First-principles data

Task: estimate the SevenNet-0+D3(BJ) (machine-learned potential) result for RbAgSiBr$_6$ (space group P312, no. 149).
Answer: lowest optical phonon at the zone centre (negative if imaginary) -25.11 cm⁻¹

Task: estimate the SevenNet-0 (machine-learned potential) result for ordered Hf$_{0.5}$Zr$_{0.5}$IrCoIn (space group P$\bar{4}$m2, no. 115).
Answer: lowest optical phonon at the zone centre (negative if imaginary) 39.07 cm⁻¹

Q: What does GGA-PBEsol give for Y$_2$AuZn$_3$ (space group P4mm, no. 99)?
A: The lowest optical phonon at the zone centre (negative if imaginary) is 65.73 cm⁻¹.

Q: What does GGA-PBEsol give for Co$_2$PtPd (space group P4/nmm, no. 129)?
A: The lowest optical phonon at the zone centre (negative if imaginary) is 59.50 cm⁻¹.

Q: What does PET-OMAD-S (machine-learned potential) give for Sc$_8$Au$_6$ZnIn (space group C2/m, no. 12)?
A: The lowest optical phonon at the zone centre (negative if imaginary) is 28.43 cm⁻¹.

Q: What does MACE-MPA-0 (machine-learned potential) give for Cr8Co (space group I4/mmm)?
A: The lowest optical phonon at the zone centre (negative if imaginary) is 132.1 cm⁻¹.

Q: What does GGA-PBEsol give for ferruccite (sodium tetrafluoroborate) (space group Cmcm, no. 63) (uniaxial [001] strain of +2.4%)?
A: The lowest optical phonon at the zone centre (negative if imaginary) is 50.41 cm⁻¹, the mean electronic relative permittivity is 1.774 and the long-wavelength refractive index (mean over directions) is 1.332.
Experiment gives unstrained NaBF4 (Cmcm) a refractive index of 1.301 (at 589 nm, middle principal value).

Task: estimate the GGA-PBEsol result for PbGe$_3$SSe$_3$ (space group Cm, no. 8).
Answer: lowest optical phonon at the zone centre (negative if imaginary) 37.07 cm⁻¹

Q: What does r2SCAN+D3(BJ)-ATM give for C$_4$H$_9$Cl$_2$F$_3$O$_3$PTeSb (space group P2$_1$/c, no. 14)?
A: The lowest optical phonon at the zone centre (negative if imaginary) is 31.50 cm⁻¹.

Q: What does optPBE-vdW give for C$_{18}$H$_{10}$Cl$_2$N$_2$O$_4$ (space group P2$_1$/c, no. 14) (6 GPa)?
A: The lowest optical phonon at the zone centre (negative if imaginary) is 52.91 cm⁻¹.

Q: What does PET-OMat-S (machine-learned potential) give for ZrHf2S (space group Cmcm)?
A: The lowest optical phonon at the zone centre (negative if imaginary) is 62.92 cm⁻¹.

Q: What does SevenNet-0 (machine-learned potential) give for NaMoW2Se3 (space group P21/m)?
A: The lowest optical phonon at the zone centre (negative if imaginary) is 36.14 cm⁻¹.

Task: estimate the SevenNet-l3i5+D3(BJ) (machine-learned potential) result for NaScPb2O6 (space group R3).
Answer: lowest optical phonon at the zone centre (negative if imaginary) 114.2 cm⁻¹

Task: estimate the PET-MAD-S 1.6 (machine-learned potential) result for KHg$_2$Cl$_5$ (space group Immm, no. 71).
Answer: lowest optical phonon at the zone centre (negative if imaginary) -71.20 cm⁻¹

Task: estimate the SevenNet-0 (machine-learned potential) result for ordered AuAlSe$_{0.5}$Te$_{1.5}$ (space group C2, no. 5).
Answer: lowest optical phonon at the zone centre (negative if imaginary) 13.07 cm⁻¹

Q: What does GGA-PBEsol give for Au$_2$NiSn (space group R3m, no. 160)?
A: The lowest optical phonon at the zone centre (negative if imaginary) is 90.71 cm⁻¹.